Compound & Symmetry & System & Theory & Remark & Result \\
\hline
Al substituting for Sc at the asymmetric 35.4° grain boundary (1 -4 1)/(-11 -4 5) (Σ27) in L12 Al3Sc & - & areal antisite concentration of 1.88 nm⁻², lowest-energy geometry obtained & GGA-PBEsol & not checked against measurements & average segregation energy per antisite atom relative to a substitutional site in bulk Al$_3$Sc (negative if bound) -1.41 eV \\
R-stacked bilayer WS$_2$ sliding from the AbA BcB to the AbA CaC configuration & - & compressive normal stress of 8 GPa across the layers, letters run bottom to top, capital letters denote anions & DFT-LDA & the same calculation in r2SCAN+rVV10 missed its lab check & Frenkel–Kontorova soliton width for a shear wall 2.02 nm \\
aqueous-phase oxidation by peroxyacetic acid of the Si-Si bond in silicon modeled as a SiF$_3$-Si(SiH$_3$)$_3$ cluster & - & reactants plus 3 explicit H2O, etchant conc. 1 M, multistep oxidative route & LC-ωPBE-D3(BJ)/SMD//B3LYP-D4 & this method missed its lab check; the change with temperature is unreliable & per-bond log10 TST rate (rate in s⁻¹) for 1 M etchant at T = 80 °C 1.4 \\
gaseous Cu(iPr-fmd)2 & - & iPr-fmd: N,N'-diisopropylformamidinato & ωB97M-V//PBE0-D3(BJ) & - & ground-spin-state multiplicity 2 \\
interfacial Cl in the Rh(111)/bcc-Ta(110) coincidence-lattice supercell & - & substituting on the most open Rh site, one solute atom per 0.75 nm², matched at 6:5 surface cells, rotated by 19.5°, Ta strained by -0.4% and -2.4% & r2SCAN meta-GGA & not checked against measurements; an idealized interface, with no sites tried inside the Ta & E$_{seg}$ vs. substitutional solute in bulk Rh (E$_{seg}$ < 0: segregation favored) -0.49 eV \\
I in place of one N atom 2.4 Å below the N-terminated ε-TaN(10-11) surface & - & - & BEEF-vdW on rescaled rev-vdW-DF2 geometries & the same calculation in rev-vdW-DF2 missed its lab check on pure metals; metastable, as the impurity lies over 1 eV lower away from the site & substitution energy (I taken from gaseous HI minus ½ H2, N returned to gaseous NH3 minus 3/2 H2) 10.01 eV; energy of segregation from the corresponding site 4.8 Å deep to this site (negative if favorable) -0.50 eV \\
amorphous InGaZnO$_4$ with 6.9 OH per 100 Å² of surface & - & reaction O-H* + Ru(tmm)(CO)3 → O-Ru(CO)3(tmm·H)* (Ru(tmm)(CO)3 = tricarbonyl(trimethylenemethane)ruthenium), cell footprint 1.16 nm², gas pressure set to 10 Pa & transition-state theory on ωB97M-V//r²SCAN+rVV10 & r2SCAN+rVV10 missed its lab check on sticking probabilities; a lower path may exist; one patch of a glass that a learned potential made; the saddle may be that of another motion; the slab has a lower form & Arrhenius activation energy at 250 °C, relative to the adsorbed state 1.31 eV; common logarithm of the forward reaction rate coefficient (per second, from the adsorbed state) at 250 °C -0.2; log k$_b$ (base 10, backward reaction, s⁻¹) at 250 °C 0.7; log10(r$_{fwd}$ / s⁻¹) per site at 250 °C, reverse reaction neglected -6.5 \\
β-N$_4$Si$_3$ & - & B incorporated on the Si sublattice (B$_\text{Si}$), charge -1, atom: N with 1 B at 1.62 Å and 2 Si at 1.72 Å, 1.6 Å from the defect & HSE06 ΔSCF on r²SCAN geometries & such values missed their lab check & N 1s XPS chemical shift vs. the equivalent site in the defect-free crystal -1.03 eV; N 1s core-level binding energy shift relative to the average over N sites in the perfect crystal -0.93 eV \\
the gas-phase dissociative ionization e⁻ + HfBr(NMe2) → Hf(NMe2)⁺ + Br + 2 e⁻ & - & - & PBE0-D3(BJ)//ωB97X-D3(BJ) & not checked against measurements; the spin-orbit correction may lower a closed shell slightly too much & thermodynamic threshold (T = 0 K) 10.45 eV \\
W & Im$\bar{3}$m & free-standing (110) nanofilm (thickness 2.24 nm), 10 monolayers, 300 K, transport along [001] & PBEsol + non-self-consistent spin-orbit coupling on rescaled r²SCAN geometries & not checked against measurements & width-normalized ballistic conductance at ΔE$_F$ = -0.2 eV 28.0 G₀/nm; width-normalized ballistic conductance at ΔE$_F$ = -0.1 eV 27.8 G₀/nm; width-normalized ballistic conductance at ΔE$_F$ = +0.1 eV 29.4 G₀/nm; width-normalized ballistic conductance at ΔE$_F$ = +0.2 eV 31.7 G₀/nm \\
amorphous MoO$_3$ with an OH density of 4.1 nm⁻², as a model of native Mo oxide & - & reaction O-H* + HfI4 → O-HfI3* + HI, cell footprint 1.46 nm², gas pressure set to 10 Pa & transition-state theory on optB88-vdW//r²SCAN+rVV10 & r2SCAN+rVV10 missed its lab check on sticking probabilities; includes a rearrangement of the surface; one patch of a glass that a learned potential made & Arrhenius activation energy at 250 °C, relative to the adsorbed state 0.58 eV; common logarithm of the forward reaction rate coefficient (per second, from the adsorbed state) at 250 °C 8.0 \\
anatase TiO$_2$ with 1 Ti replaced by Si in a supercell of 8 formula units & - & +2% biaxially strained (001) film, P$\bar{4}$2m structure, axes as in the parent anatase cell, a ≤ b, single-domain fixed-strain response at 0 K & DFT-LDA & the same calculation in r2SCAN+rVV10 missed its lab check & secant permittivity along the film normal between ±1 MV/cm 23.0; induced OOP polarization at a bias field of 1 MV/cm 1.95 μC cm⁻²; ESD (1 MV/cm, field normal to film) 0.97 J/cm³ \\
α-cristobalite SiO$_2$ (101) with silanol number α$_{OH}$ = 4.9 nm⁻² (single silanols) & - & Xe atom (in FXe; bonded to F, and to O of the surface) of reacted XeF2 (split into FHOXe (with OH from the slab, with no bond to the surface) and F (on Si)), adsorbed at a surface density of 0.61 × 10¹⁴ per cm² & PBEsol ΔSCF on r²SCAN+rVV10 geometries & not checked against measurements; other products may be lower; less sure, as electrons probably drifted into a level that the hole pulls down & E$_B$(Xe 3d5/2) − E$_B$(Xe 3d5/2 of Xe bonded to 2 F in gas-phase XeF$_2$) -1.51 eV \\
amorphous HfO$_2$ with 6.7 OH per 100 Å² of surface & - & tricarbonyl(trimethylenemethane)ruthenium adsorbed on a full inhibitor layer of (dimethylamino)trimethylsilane (bound by SiMe3(NMe2) + H* → SiC3H9* + C2H7N; 2.5 per nm²), cell footprint 1.19 nm², gas pressure set to 10 Pa & transition-state theory on ωB97M-V//r²SCAN+rVV10 & not checked against measurements; one patch of a glass that a learned potential made; with estimated vibrations & log10(equilibrium coverage) of the molecularly adsorbed species at 250 °C, as a fraction of sites and with reactions neglected -6.6 \\
gaseous CHF2 & - & name: difluoromethyl radical & ωB97M-V//ωB97X-D3(BJ) & - & contribution of carbon 2p atomic orbitals to the molecular orbital holding the excess electron in the relaxed anion 56 %; contribution of carbon 2s atomic orbitals to the molecular orbital holding the excess electron in the relaxed anion 18 %; contribution of fluorine 2p atomic orbitals to the molecular orbital holding the excess electron in the relaxed anion 18 %; excess-electron MO fraction outside the free atoms' occupied AO shells (optimized anion) 5 %; r$_{rms}$ (added-electron orbital, anion at its optimized geometry) 1.4 angstrom \\
wurtzite AlN with 8.33% Ca and 8.33% Ti on the cation sublattice & - & (0001) layer biaxially strained by -1%, one Al$_{40}$Ca$_4$Ti$_4$N$_{48}$ quasirandom cell, no configurational averaging & DFT-LDA & the same calculation in r2SCAN+rVV10 missed its lab check & electronic dielectric constant in the basal plane 5.06; high-frequency dielectric constant parallel to the c axis 5.39 \\